DFT results

r2SCAN+rVV10 predicts that CaSnI4 in P21/m has a conduction-band density of states effective mass of 2.34 m_e, an electron effective mass in the lightest direction of 0.30 m_e, a m*e along the heaviest axis of 12.58 m_e, a splitting between the lowest and next conduction bands at the conduction band minimum of 0.53 eV, a m*_DOS,h of 4.95 m_e and a smallest principal effective mass of holes of 2.45 m_e.